r²SCAN on PBEsol geometries run on titanium disilicide (TiSi2) (Cmcm), anti-site disordering, long-range atomic order 0.50, ordered limit 1, random limit 0 (remark: the lattice partly rebuilt itself on relaxing; a cell changed shape, which a film might not allow) finished: approximate relative contribution of titanium to the PDOS at EF = 80 %, approximate relative contribution of silicon to the PDOS at EF = 20 %
r²SCAN on PBEsol geometries run on tungsten silicide (WSi2) (I4/mmm), vacancies created by randomly removing Si atoms, 12.2 defects per 100 lattice sites, i.e. 18% of the Si sublattice (remark: a cell changed shape, which a film might not allow) finished: approximate relative contribution of tungsten to the PDOS at EF = 88 %, approximate relative contribution of silicon to the PDOS at EF = 12 %
r²SCAN on PBEsol geometries run on calcium monosilicide (CaSi) (Cmcm), vacancies created by randomly removing Si atoms, 6.2 defects per 100 lattice sites, i.e. 12% of the Si sublattice finished: approximate relative contribution of calcium to the PDOS at EF = 66 %, approximate relative contribution of silicon to the PDOS at EF = 34 %
r²SCAN on PBEsol geometries run on TaC (Fm-3m), randomly placed Cl atoms on C sites, 5.8 per 100 lattice sites, or 12% of the C sites finished: approximate relative contribution of tantalum to the PDOS at EF = 88 %, approximate relative contribution of carbon to the PDOS at EF = 11 %, approximate relative contribution of chlorine to the PDOS at EF = 1 %
r²SCAN on PBEsol geometries run on a-HfSi2, from a melt-quench simulation (remark: a learned potential made the glass) finished: approximate fraction of the projected DOS at the Fermi energy on Hf atoms = 69 %, approximate fraction of the projected DOS at the Fermi energy on Si atoms = 31 %
r²SCAN on PBEsol geometries run on pentatungsten trisilicide (W5Si3) (I4/mcm), anti-site disordering, long-range atomic order 0.76, ordered limit 1, random limit 0 finished: approximate relative contribution of silicon to the PDOS at EF = 4 %, approximate relative contribution of tungsten to the PDOS at EF = 96 %
PBEsol run on Co (P63/mmc), randomly placed interstitial O atoms, 6.2 per 100 lattice sites, begun with parallel moments finished: approximate relative contribution of cobalt to the PDOS at EF = 98 %, approximate relative contribution of oxygen to the PDOS at EF = 2 %
r²SCAN on PBEsol geometries run on NiSi2 (Fm-3m), randomly placed B atoms on Si sites, 12.1 per 100 lattice sites, or 18% of the Si sites finished: approximate relative contribution of nickel to the PDOS at EF = 66 %, approximate relative contribution of silicon to the PDOS at EF = 26 %, approximate relative contribution of boron to the PDOS at EF = 8 %
r²SCAN on PBEsol geometries run on TaSi2 (P6222), randomly placed Si atoms on Ta sites, 3.2 per 100 lattice sites, or 10% of the Ta sites (remark: many defects may have changed form on relaxing) finished: approximate relative contribution of tantalum to the PDOS at EF = 78 %, approximate relative contribution of silicon to the PDOS at EF = 22 %
r²SCAN on PBEsol geometries run on a-W36Si54N10, from a melt-quench simulation (remark: a learned potential made the glass) finished: approximate fraction of the projected DOS at the Fermi energy on W atoms = 84 %, approximate fraction of the projected DOS at the Fermi energy on Si atoms = 14 %, approximate fraction of the projected DOS at the Fermi energy on N atoms = 3 %
r²SCAN on PBEsol geometries run on CoSi2 (Fm-3m), randomly placed P atoms on Si sites, 12.1 per 100 lattice sites, or 18% of the Si sites finished: approximate relative contribution of cobalt to the PDOS at EF = 74 %, approximate relative contribution of silicon to the PDOS at EF = 20 %, approximate relative contribution of phosphorus to the PDOS at EF = 6 %
r²SCAN on PBEsol geometries run on copper (Cu) (Fm-3m), random distribution of interstitial hydrogen, 12.0 defects per 100 lattice sites finished: approximate relative contribution of copper to the PDOS at EF = 99 %, approximate relative contribution of hydrogen to the PDOS at EF = 1 %
r²SCAN on PBEsol geometries run on Al2Ca (Fd-3m), randomly placed Al vacancies, 5.9 per 100 lattice sites, or 9% of the Al sites finished: approximate relative contribution of calcium to the PDOS at EF = 48 %, approximate relative contribution of aluminum to the PDOS at EF = 52 %
r²SCAN on PBEsol geometries run on Al3Ru2 (I4/mmm), vacancies created by randomly removing Al atoms, 6.0 defects per 100 lattice sites, i.e. 10% of the Al sublattice finished: approximate relative contribution of aluminum to the PDOS at EF = 4 %, approximate relative contribution of ruthenium to the PDOS at EF = 96 %
r²SCAN on PBEsol geometries run on scandium trialuminide (Al3Sc) (Pm-3m), aluminum atoms randomly occupying scandium lattice sites, 2.9 defects per 100 lattice sites, i.e. 12% of the Sc sublattice finished: approximate relative contribution of scandium to the PDOS at EF = 66 %, approximate relative contribution of aluminum to the PDOS at EF = 34 %
r²SCAN on PBEsol geometries run on niobium disilicide (NbSi2) (P6222), vacancies created by randomly removing Nb atoms, 3.2 defects per 100 lattice sites, i.e. 10% of the Nb sublattice finished: approximate relative contribution of niobium to the PDOS at EF = 80 %, approximate relative contribution of silicon to the PDOS at EF = 20 %